First-principles data

VAl3 (space group I4/mmm), D022 structure, in tension along [110], other stresses relaxed | r²SCAN | transverse strain perpendicular to the loading direction and to [001] at 1% tensile strain: -0.1 % | transverse strain perpendicular to the loading direction and to [001] at 2.5% tensile strain: -0.1 % | transverse strain perpendicular to the loading direction and to [001] at 5% tensile strain: -0.3 % | transverse strain perpendicular to the loading direction and to [001] at 7.5% tensile strain: -0.4 % | transverse strain perpendicular to the loading direction and to [001] at 10% tensile strain: -0.5 % | transverse strain perpendicular to the loading direction and to [001] at 12.5% tensile strain: -0.5 %
NbAl3 (niobium trialuminide) (space group I4/mmm), D0₂₂ structure, compressive loading in the [100] direction, remaining stresses relaxed | r²SCAN (remark: past the first instability in r2SCAN) | lateral strain ε_lat parallel to [010] at 12% axial shortening: 5.9 % | lateral strain ε_lat parallel to [010] at 13% axial shortening: 6.9 % | lateral strain ε_lat parallel to [010] at 14% axial shortening: 8.4 %
W (tungsten) (space group Im-3m), ordered alloy formed by replacing 1 out of every 16 W atoms with Te, W15Te (Pm-3m), neutral cell, [100] uniaxial tension with lateral and shear stresses relaxed | r²SCAN | [010] lateral strain at a longitudinal tensile strain of 1%: -0.3 % | [010] lateral strain at a longitudinal tensile strain of 2.5%: -0.8 % | [010] lateral strain at a longitudinal tensile strain of 5%: -1.6 % | [010] lateral strain at a longitudinal tensile strain of 7.5%: -2.3 % | [010] lateral strain at a longitudinal tensile strain of 10%: -3.1 % | [010] lateral strain at a longitudinal tensile strain of 12.5%: -3.9 %
Ge3N4 (space group P63/m), β-Si3N4-type structure, in tension along [2-1-10], other stresses relaxed | r²SCAN | transverse strain perpendicular to the loading direction and to [0001] at 15% tensile strain: -6.6 % | transverse strain perpendicular to the loading direction and to [0001] at 17.5% tensile strain: -7.7 % | transverse strain perpendicular to the loading direction and to [0001] at 18.8% tensile strain: -8.2 % | transverse strain perpendicular to the loading direction and to [0001] at 19.4% tensile strain: -8.7 %
ZrN (zirconium mononitride) (space group Fm-3m), under uniaxial tension along [110], all other stress components relaxed | r²SCAN (remark: past the first instability in r2SCAN) | transverse strain perpendicular to the loading direction and to [001] at 22.5% tensile strain: -5.2 % | transverse strain perpendicular to the loading direction and to [001] at 25% tensile strain: -5.6 % | transverse strain perpendicular to the loading direction and to [001] at 27.5% tensile strain: -6.0 % | transverse strain perpendicular to the loading direction and to [001] at 30% tensile strain: -6.0 % | transverse strain perpendicular to the loading direction and to [001] at 32.5% tensile strain: -5.9 % | transverse strain perpendicular to the loading direction and to [001] at 35% tensile strain: -5.7 %
BAs (space group F-43m), under a constant hydrostatic tension of 2 GPa, in tension along [111], other stresses relaxed, stress and strain counted from the hydrostatic state | r²SCAN | [1-10] lateral strain at a longitudinal tensile strain of 1%: -0.1 % | [1-10] lateral strain at a longitudinal tensile strain of 2.5%: -0.2 % | [1-10] lateral strain at a longitudinal tensile strain of 5%: -0.3 % | [1-10] lateral strain at a longitudinal tensile strain of 7.5%: -0.4 % | [1-10] lateral strain at a longitudinal tensile strain of 10%: -0.5 % | [1-10] lateral strain at a longitudinal tensile strain of 12.5%: -0.5 %
PtAl2 (platinum dialuminide) (space group Fm-3m), fluorite, under uniaxial compressive stress in the [100] direction | r²SCAN | lateral strain ε_lat parallel to [010] at 0.8% axial shortening: 0.3 % | lateral strain ε_lat parallel to [010] at 2% axial shortening: 0.8 % | lateral strain ε_lat parallel to [010] at 4% axial shortening: 1.5 % | lateral strain ε_lat parallel to [010] at 6% axial shortening: 2.3 % | lateral strain ε_lat parallel to [010] at 8% axial shortening: 3.0 % | lateral strain ε_lat parallel to [010] at 10% axial shortening: 3.8 %
Al3Sc (scandium trialuminide) (space group Pm-3m), L12-ordered, fully relaxed [221] tensile test | r²SCAN | transverse strain perpendicular to the loading direction and to [1-10] at 15% tensile strain: -3.3 % | transverse strain perpendicular to the loading direction and to [1-10] at 17.5% tensile strain: -3.9 % | transverse strain perpendicular to the loading direction and to [1-10] at 20% tensile strain: -5.0 % | transverse strain perpendicular to the loading direction and to [1-10] at 22.5% tensile strain: -12.9 %
SiC (silicon carbide) (space group P63mc), wurtzite-type, stretched along [0001] with transverse and shear stresses relaxed to zero | r²SCAN | transverse strain perpendicular to the loading direction and to [2-1-10] at 15% tensile strain: -0.3 % | transverse strain perpendicular to the loading direction and to [2-1-10] at 16.2% tensile strain: -0.3 % | transverse strain perpendicular to the loading direction and to [2-1-10] at 17.5% tensile strain: -0.3 %
W5Si3 (pentatungsten trisilicide) (space group I4/mcm), W5Si3-type phase, stretched in the [100] direction under uniaxial stress conditions | r²SCAN | transverse strain perpendicular to the loading direction and to [010] at 1% tensile strain: -0.2 % | transverse strain perpendicular to the loading direction and to [010] at 2.5% tensile strain: -0.6 % | transverse strain perpendicular to the loading direction and to [010] at 5% tensile strain: -1.3 % | transverse strain perpendicular to the loading direction and to [010] at 7.5% tensile strain: -1.9 % | transverse strain perpendicular to the loading direction and to [010] at 10% tensile strain: -2.4 % | transverse strain perpendicular to the loading direction and to [010] at 12.5% tensile strain: -2.9 %
BaF2 (space group Fm-3m), fluorite-type structure, in tension along [100], other stresses relaxed | r²SCAN (remark: past the first instability in r2SCAN) | [010] lateral strain at a longitudinal tensile strain of 32.5%: -6.0 % | [010] lateral strain at a longitudinal tensile strain of 35%: -5.9 % | [010] lateral strain at a longitudinal tensile strain of 37.5%: -5.6 % | [010] lateral strain at a longitudinal tensile strain of 40%: -5.2 % | [010] lateral strain at a longitudinal tensile strain of 42.5%: -4.8 % | [010] lateral strain at a longitudinal tensile strain of 45%: -4.3 %
Co (cobalt) (space group P63/mmc), tensile axis [0001], superimposed isotropic tension held at 2 GPa, remaining stresses relaxed, with the hydrostatically expanded crystal as the stress and strain reference | PBEsol (remark: past the first instability in PBEsol) | [2-1-10] lateral strain at a longitudinal tensile strain of 27.5%: -3.2 % | [2-1-10] lateral strain at a longitudinal tensile strain of 30%: -3.4 % | [2-1-10] lateral strain at a longitudinal tensile strain of 32.5%: -3.5 %
Cu3Sn (space group Pmmn), D0a with b < c < a, tensile loading in the [100] direction, remaining five stress components at zero | r²SCAN | transverse strain perpendicular to the loading direction and to [010] at 10.6% tensile strain: -4.8 % | transverse strain perpendicular to the loading direction and to [010] at 11.2% tensile strain: -5.5 % | transverse strain perpendicular to the loading direction and to [010] at 12.5% tensile strain: -6.7 %
VN (vanadium mononitride) (space group Fm-3m), under uniaxial tension along [110], all other stress components relaxed | r²SCAN (remark: in r2SCAN the structure is unstable, or nearly so, even before it's strained) | transverse strain perpendicular to the loading direction and to [001] at 15% tensile strain: -6.4 % | transverse strain perpendicular to the loading direction and to [001] at 17.5% tensile strain: -6.8 % | transverse strain perpendicular to the loading direction and to [001] at 20% tensile strain: -7.2 % | transverse strain perpendicular to the loading direction and to [001] at 22.5% tensile strain: -7.4 % | transverse strain perpendicular to the loading direction and to [001] at 25% tensile strain: -7.4 % | transverse strain perpendicular to the loading direction and to [001] at 27.5% tensile strain: -7.4 %
InP (indium(III) phosphide) (space group F-43m), ordered alloy formed by replacing 1 out of every 8 P atoms with As, cell formula In8P7As, SG F-43m, charge 0, tensile axis [111], other σij = 0 | r²SCAN | transverse strain perpendicular to the loading direction and to [1-10] at 1% tensile strain: -0.2 % | transverse strain perpendicular to the loading direction and to [1-10] at 2.5% tensile strain: -0.5 % | transverse strain perpendicular to the loading direction and to [1-10] at 5% tensile strain: -1.0 % | transverse strain perpendicular to the loading direction and to [1-10] at 7.5% tensile strain: -1.4 % | transverse strain perpendicular to the loading direction and to [1-10] at 10% tensile strain: -1.7 % | transverse strain perpendicular to the loading direction and to [1-10] at 12.5% tensile strain: -1.9 %
Ru (ruthenium metal) (space group P63/mmc), ordered alloy formed by replacing 1 out of every 16 Ru atoms with Cu, cell formula Ru15Cu, SG P-6m2, charge 0, tensile axis [0001], other σij = 0 | r²SCAN (remark: run without spin, though a magnetic state lies lower at the highest stress) | transverse strain perpendicular to the loading direction and to [2-1-10] at 12.5% tensile strain: -2.4 % | transverse strain perpendicular to the loading direction and to [2-1-10] at 15% tensile strain: -2.9 % | transverse strain perpendicular to the loading direction and to [2-1-10] at 17.5% tensile strain: -3.3 %
Be (beryllium) (space group P63/mmc), under uniaxial tension along [10-10], all other stress components relaxed | r²SCAN | transverse strain perpendicular to the loading direction and to [-12-10] at 1% tensile strain: 0.0 % | transverse strain perpendicular to the loading direction and to [-12-10] at 2.5% tensile strain: -0.1 % | transverse strain perpendicular to the loading direction and to [-12-10] at 5% tensile strain: -0.2 % | transverse strain perpendicular to the loading direction and to [-12-10] at 7.5% tensile strain: -0.4 % | transverse strain perpendicular to the loading direction and to [-12-10] at 10% tensile strain: -0.6 % | transverse strain perpendicular to the loading direction and to [-12-10] at 12.5% tensile strain: -1.0 %